{"formula": "gas-phase reaction HfCl3(StBu) → HfCl3(SH) + Me2C=CH2", "xc": "transition-state theory on ωB97M(2)//PBE0-D3(BJ)", "remark": "not checked against measurements", "log10 of the high-pressure rate constant in s⁻¹ (200 °C)": -4.9, "log10 of the high-pressure rate constant in s⁻¹ (300 °C)": -1.5, "log10 of the high-pressure rate constant in s⁻¹ (400 °C)": 0.8}
{"formula": "aqueous cleavage of the Si-O bond of Si(OH)-O at a corner of the prism Si6O9, on the edge between its two triangles, whose other corners bear H (a cluster model of SiO2) by acid hydrolysis with H3O⁺", "case": "3 additional explicit water molecules, 1 M etchant, associative mechanism", "xc": "LC-ωPBE-D3(BJ)/SMD//B3LYP-D4", "remark": "this method missed its lab check; probably too high, as the hydronium must stay beside the bond", "Gibbs energy of the reactant complex relative to the separated reactants (25 °C) [kJ/mol]": 34.3, "Gibbs energy of the first transition state relative to the separated reactants (Si-O forms, 25 °C) [kJ/mol]": 81.4, "Gibbs energy of the first intermediate relative to the separated reactants (adduct, 25 °C) [kJ/mol]": 79.5, "Gibbs energy of the second transition state relative to the separated reactants (H transfer, 25 °C) [kJ/mol]": 96.7, "Gibbs energy of the second intermediate relative to the separated reactants (adduct, 25 °C) [kJ/mol]": 97.3, "Gibbs energy of the product complex relative to the separated reactants (25 °C) [kJ/mol]": 46.5}
{"formula": "surface V_Sc on ScSi(010) (CrB prototype, Sc/Si termination)", "case": "bulk-terminated, minimum-surface-energy termination", "xc": "r²SCAN + transition-state theory with r²SCAN vibrations", "remark": "this method missed its lab check on pure metals' adatoms; uses lower magnetic states in which it wasn't relaxed", "log10 of the defect's own diffusion coefficient in cm²/s at 300 °C (along [001])": -27.7, "log10 of the surface mass-transport diffusivity δD in cm³/s at 100 °C (along [001], stoichiometric crystal)": -57.6, "log10 of the surface mass-transport diffusivity δD in cm³/s at 300 °C (along [001], stoichiometric crystal)": -40.7, "log10 of the surface mass-transport diffusivity δD in cm³/s at 400 °C (along [001], stoichiometric crystal)": -36.0}
{"formula": "cubic AlPt", "sg": "P2_13", "case": "off-center Cl on the Pt site", "xc": "PBEsol + defect scattering theory", "remark": "not checked against measurements; only the initial slope, as a whole at.% may add far less; may not be converged with the cell's size", "residual resistivity in the dilute limit [μΩ cm per at.%]": 261}
{"formula": "Rh(acac)(cod) + SiH4 → RhH(SiH3)(acac)(cod) (oxidative addition, gas phase)", "case": "acac: acetylacetonate, cod: 1,5-cyclooctadiene", "xc": "ωB97M-V//ωB97X-D3(BJ)", "Eckart tunneling factor at the highest transition state (100 °C)": 1, "Eckart tunneling factor at the highest transition state (200 °C)": 1, "Eckart tunneling factor at the highest transition state (300 °C)": 1, "Eckart tunneling factor at the highest transition state (400 °C)": 1}
{"formula": "beta-Si3N4", "sg": "P63/m", "case": "O on N's site next to a vacancy of N, charge +1, spin 1/2, on the N site with 3 Si at a mean 1.73 Å and the N site with 3 Si at a mean 1.74 Å, about Cs symmetry", "xc": "HSE06 hybrid DFT", "remark": "this charge is never the stable one", "net spin on all the N atoms [electrons]": 0.31, "net spin on all the O atoms [electrons]": 0.04, "net spin on all the Si atoms [electrons]": 0.66}
{"formula": "SnTi2C MAX phase", "case": "(10-11)-oriented single crystal, current in the (10-11) plane at 90° to [-12-10], completely diffuse boundary scattering at the surfaces", "xc": "r²SCAN + a Boltzmann size-effect model", "remark": "not checked against measurements; its bulk resistivity comes from a calculation that missed its lab check", "square-wire resistivity at 295 K (5 nm wide) [μΩ cm]": 63.3, "square-wire resistivity at 295 K (10 nm wide) [μΩ cm]": 45.2, "square-wire resistivity at 295 K (20 nm wide) [μΩ cm]": 36.0}
{"formula": "otherwise hydrogen-terminated 4H-SiC(0001) surface with steps one bilayer high", "case": "reaction H2(g) + Cl* → H* + HCl(g) (exchange with a surface group; the two bonds swap partners) at a surface C atom at a step's edge, H on an adjacent C, 2.62 nm² surface cell", "xc": "rev-vdW-DF2//r²SCAN+rVV10", "remark": "not checked against measurements; other bonds change too", "activation barrier (from the adsorbed state) [eV]": 2.43, "transition-state energy (relative to the separated reactants) [eV]": 2.36, "reverse barrier (from the adsorbed products) [eV]": 3.62}